First-principles data

Calculations on attack by two HF(aq) on the SiN_x model cluster Si(NH2)2F-NHSiH3 with rupture of the Si–N bond (3 extra explicit H2O, [preassociated etchant] = 1 M, associative mechanism) with r²SCAN-D4/SMD//B3LYP-D4 (remark: this method missed its lab check) yield a Gibbs energy of the fourth transition state relative to the separated reactants (2 H transfers, 25 °C) of -80.4 kJ/mol, a Gibbs energy of the fourth intermediate relative to the separated reactants (adduct, 25 °C) of -89.4 kJ/mol, a Gibbs energy of the fifth transition state relative to the separated reactants (Si-N breaks, 25 °C) of -66.3 kJ/mol and a Gibbs energy of the product complex relative to the separated reactants (25 °C) of -149.9 kJ/mol. Calculations on the aqueous cleavage of the Si-N bond of Si(NH2)(OH)2-N(SiH3)2 (a cluster model of silicon nitride) by HF2⁻ (3 further explicit waters, etchant at 1 mol/L, associative path) with ωB97M-V/C-PCM//B3LYP-D4 (remark: this method missed its lab check) yield a Gibbs energy of the fourth transition state relative to the separated reactants (Si-N breaks, 25 °C) of 42.8 kJ/mol and a Gibbs energy of the product complex relative to the separated reactants (25 °C) of -39.7 kJ/mol. With r²SCAN-D4/SMD//B3LYP-D4, we obtain for the Si–O bond-breaking reaction of the SiO2 model cluster SiF3-OSi(OH)3 with HO2⁻ (O–O bond retained) in water (extra explicit waters: 3, etchant: 1 M, mechanism: associative) (remark: this method missed its lab check) a Gibbs energy of the fourth transition state relative to the separated reactants (2 H transfers, 25 °C) of -32.0 kJ/mol, a Gibbs energy of the fourth intermediate relative to the separated reactants (adduct, 25 °C) of -31.6 kJ/mol, a Gibbs energy of the fifth intermediate relative to the separated reactants (adduct, 25 °C) of -36.6 kJ/mol, a Gibbs energy of the sixth transition state relative to the separated reactants (Si-O breaks, 25 °C) of -27.5 kJ/mol and a Gibbs energy of the product complex relative to the separated reactants (25 °C) of -60.3 kJ/mol. With ωB97M-V/SMD//B3LYP-D4, we obtain for the cleavage of the Si–N bond of the silicon nitride cluster model Si(NH2)2F-NHSiH3 by NH3 in aqueous solution (extra explicit waters: 3, etchant: 1 M, mechanism: associative) (remark: this method missed its lab check; in ωB97M-V/SMD it lies below a neighboring minimum, so is no barrier from that side) a Gibbs energy of the fourth transition state relative to the separated reactants (H transfer, 25 °C) of 66.8 kJ/mol. With PBE0-D3(BJ)/SMD//B3LYP-D4, we obtain for H3O⁺-mediated Si–N hydrolysis in the SiN_x cluster model SiF3-N(SiH3)2 in aqueous acid (extra explicit waters: 3, etchant: 1 M, mechanism: associative) (remark: this method missed its lab check) a Gibbs energy of the fourth transition state relative to the separated reactants (Si-N breaks, 25 °C) of 39.9 kJ/mol and a Gibbs energy of the product complex relative to the separated reactants (25 °C) of 4.2 kJ/mol. With ωB97M-V/C-PCM//B3LYP-D4, we obtain for the aqueous cleavage of the Hf-O bond of Hf(OH)3-OSi(OH)3 (a cluster model of a silicate of Hf) by HF2⁻ (3 further explicit waters, etchant at 1 mol/L, a path on which the metal first binds the new group) (remark: this method missed its lab check; no saddle was found, so a constrained structure stands in for it; includes the metal's uptake of water; the metal may hold too few waters; forms with a further bridge, which can be much lower, were left out) a Gibbs energy of the fourth transition state relative to the separated reactants (Hf-O breaks, 25 °C) of -74.9 kJ/mol. Calculations on Si–O bond cleavage in the silicon oxynitride cluster model Si(OSiH3)2(NH2)-OSiH3 by HF in aqueous solution (extra explicit waters: 3, etchant: 1 M, mechanism: associative) with r²SCAN-D4/SMD//B3LYP-D4 (remark: this method missed its lab check; the vibrations don't confirm a saddle) yield a Gibbs energy of the fourth transition state relative to the separated reactants (Si-O breaks, 25 °C) of 4.1 kJ/mol. With PBE0-D3(BJ)/SMD//B3LYP-D4, we obtain for the aqueous cleavage of the Si-N bond of Si(SiH3)(NH2)2-NHSiH3 (a cluster model of silicon-rich nitride) by water (helped by H3PO4) (extra explicit waters: 3, etchant: 1 M, mechanism: associative) (remark: this method missed its lab check; in ωB97M-V/SMD it lies below a neighboring minimum, so is no barrier from that side) a Gibbs energy of the fourth transition state relative to the separated reactants (H transfer, 25 °C) of -31.9 kJ/mol.